DFT results

Within rev-vdW-DF2, the band of the Mo-O stretch of O bonded to Mo and Zr (the higher in wavenumber of 2 such; one mode per cell) at the reacting site after the step MoO2Cl2 → MoO2Cl* + Cl* on bare m-ZrO2(-111) (in-plane cell area of 1.3 nm²) (remark: not checked against measurements; the product may have lower forms) is found to have an infrared intensity (per cell, field normal to the surface) of 9.0 km/mol.

Within HSE06 ΔSCF on r2SCAN+rVV10 geometries, a Cl atom (in Cl3Zr; bonded to Zr; one of 2 alike) of the adsorbed product of the step ZrCl4 → ZrCl3* + Cl* on bare Ge(100), with buckled dimers (p(2×2)) (coverage 0.78 per nm²) (remark: not checked against measurements; the product may have lower forms) is found to have a core-level Cl 2p3/2 binding-energy shift (relative to Cl bonded to Zr in gaseous ZrCl4) of -2.97 eV.

Within B3LYP-D4/C-PCM, the third transition state in the aqueous cleavage of the Si-Si bond of Si(SiH3)(OH)2-SiH3 (a cluster model of silicon) by F⁻ (1 further explicit water, etchant at 1 mol/L, associative path; at this point: H transfer) is found to have a Si-Si distance (bond to the leaving group) of 4.176 Å and a magnitude of the imaginary frequency of 1087 cm-1.

Within r2SCAN+rVV10, one Ne atom in Y2Si2O7 glass (at one cell's bottleneck, in a ring of 3 Y, 2 Si and 5 O atoms, centred 1.42 Å from the nearest atom of the undisturbed glass, closest contact Ne to O 2.32 Å) (remark: not checked against measurements; a learned potential made the glass; bonds of the glass change) is found to have a barrier to permeation (highest point of the easiest path through the glass, relative to the free gas) of 1.32 eV, a barrier to diffusion (highest point of the easiest path through the glass, relative to the lowest site) of 1.33 eV and a zero-point correction to the barrier to permeation of 0.04 eV.

Within r2SCAN+rVV10, the reaction SiH4 → SiH3* + H* (dissociative adsorption) on bare α-Al2O3(0001) (in-plane supercell area of 1.37 nm²) (remark: not checked against measurements; other bonds change too) is found to have a reaction energy (from the separated reactants to the product) of -2.13 eV.

A Zn atom (bonded to 5 O; to 4 O without the defect; 3.57 Å from the defect) at an O vacancy (charge 0; the missing O was bonded to 3 In and 1 Zn; nearest metals In at 1.8 Å, Zn at 2.1 Å, In at 2.3 Å, In at 2.3 Å and Ga at 3.3 Å) in non-crystalline In–Ga–Zn oxide with [In]:[Ga]:[Zn] = 2:1:1 was studied in LAK on r2SCAN geometries (remark: such values missed their lab check; a learned potential made the glass), where its quadrupole coupling C_Q of ⁶⁷Zn equals -29.2 MHz.

a V_O–2H complex near the a-HfO2/monolayer WS2 interface (1.1 Å deep in a-HfO2, measured from interface 1) was studied in HSE06+D3(BJ) (remark: one site in one model; the defect moves or rebonds away from this site; a lower structure may be missing; not checked against measurements), where its binding energy (positive if bound) relative to 2 separate atoms of interstitial H 5.6 Å into the amorphous HfO2 (Fermi level at the CBM of monolayer WS2) equals -0.22 eV.

an O vacancy with added H and F near the interface of GeO2 on Ge(001) (0.4 Å deep in a-GeO2, measured from interface 1) was studied in r2SCAN (remark: one site in one model; one charge is only metastable; the same calculation in HSE06 missed its lab check), where its transition level above valence band of Ge (+2/+1) equals 0.71 eV, its transition level above valence band of Ge (+2/0) equals -0.24 eV and its transition level above valence band of Ge (+1/0) equals -1.20 eV.

Within r2SCAN on HSE06 geometries, Ge on Si's site next to Te on Si's site in diamond cubic Si [Fd-3m] (charge +1, spin 1/2, about C3v symmetry, nucleus: Si with 4 Si at 2.35 to 2.36 Å, 10.06 Å from the atom with the most spin, mean of 3 alike) (remark: probably depends on the cell's size; sensitive to the k-mesh) is found to have a net spin on the atom (in its Voronoi cell) of 0.005 electrons.

An Y–La defect pair (Y_{Hf}–La_{Zr}) in ordered Hf0.5Zr0.5O2 [#7] (polar orthorhombic phase, Hf and Zr in alternate (001) planes, charge -1, spin 1/2, about C1 symmetry, nucleus: Y with 7 O at 2.19 to 2.31 Å, part of the defect, 4.5 Å from the atom with the most spin) was studied in HSE06 (remark: this charge is never the stable one; the isotropic part lacks core polarization), where its principal ⁸⁹Y hyperfine value (smallest in size) equals -0.02 MHz, its principal ⁸⁹Y hyperfine value (middle in size) equals 0.03 MHz and its principal ⁸⁹Y hyperfine value (largest in size) equals -0.09 MHz.

MgZnO2 (Pmc21) with Nb on 6.25% of the Zn sites (1.3×10²¹ cm⁻³) (ordered alloy, periodic array of neutral dopants, at the undoped r2SCAN lattice, no spin-orbit coupling) was studied in HSE06 on r2SCAN geometries (remark: not checked against measurements), where its mean energy of the minority-spin Nb d level in the conduction band (above the valence band edge) equals 6.88 eV, its bottom of the minority-spin Nb d level in the conduction band (above the valence band edge) equals 6.56 eV, its top of the minority-spin Nb d level in the conduction band (above the valence band edge) equals 7.19 eV, its filling of the minority-spin Nb d level in the conduction band equals 0.0 % and its share on Nb of the minority-spin Nb d level in the conduction band equals 60 %.

Within vdW-DF2, ethanethiol on the clean Ni(100) surface (coverage 1.04 per nm², reacted: split into C2H5S (on Ni) and H (on Ni), 1 S-H bond opened) (remark: the same calculation in r2SCAN+rVV10 missed its lab check; other products may be lower) is found to have a reactive adsorption energy from the gas (negative if exothermic) of -2.03 eV.

An O atom (bonded to 1 In and 3 Zn; 3.11 Å from the defect) at interstitial H (charge -1; as H on metal; nearest metals Zn at 1.6 Å, Zn at 1.9 Å, Ga at 2.5 Å, Zn at 2.6 Å and Ga at 3.0 Å) in non-crystalline In–Ga–Zn oxide with [In]:[Ga]:[Zn] = 1:1:2 was studied in LAK on r2SCAN geometries (remark: such values missed their lab check; a learned potential made the glass; usually not the lowest form at this charge), where its quadrupole coupling C_Q of ¹⁷O equals 2.91 MHz.

Within r2SCAN on HSE06 geometries, a Ga–Ga defect pair (Ga_{As}–Ga_{As}) in zinc-blende gallium arsenide (charge +1, spin 1/2, about Cs symmetry, nucleus: Ga with 4 As at 2.44 to 2.45 Å, 5.72 Å from the atom with the most spin, mean of 2 alike) (remark: the ground state is unsure; the isotropic part lacks core polarization; in a test radical the isotropic part was over 25% off the all-electron value) is found to have an isotropic ⁶⁹Ga hyperfine coupling a of 26.4 MHz and an axial ⁶⁹Ga hyperfine coupling b (A∥ = a + 2b) of 7.54 MHz.

Within optB88-vdW//rev-vdW-DF2, the reaction SiH3N(CH3)2* → N(CH3)2* + SiH3* on Si-terminated tetragonal MoSi2(112) precovered with 2.4 (CH3)3CN per nm² (in-plane cell area 1.65 nm²) (remark: the same calculation in rev-vdW-DF2 missed its lab check on clean surfaces' barriers; DFT didn't follow the whole path; it binds differently on the clean surface; the clean surface's cell may differ in width) is found to have an energy of the transition state less that on the clean surface, both relative to the gas of 1.64 eV.

the reaction Rh(C2H4)2(Cp)* → Rh(C2H4)(Cp)* + C2H4* on Rh(211) precovered with 11.2 H per nm² (in-plane cell area 1.78 nm²) was studied in harmonic transition-state theory on rev-vdW-DF2 (remark: this method missed its lab check on clean surfaces' barriers; may be too fast, as any rise to the separated fragments isn't counted; further bonds break past the saddle), where its log10 of the reaction probability per collision from the gas (300 °C, if the layer doesn't block it) equals 0.0.